GGA-PBEsol run on Ag6GaAl (P4/mmm), neutral Ag-on-Al antisite, 32-atom cell finished: electronic density of states near the Fermi level (within about 0.4 eV) = 0.282 states/eV per atom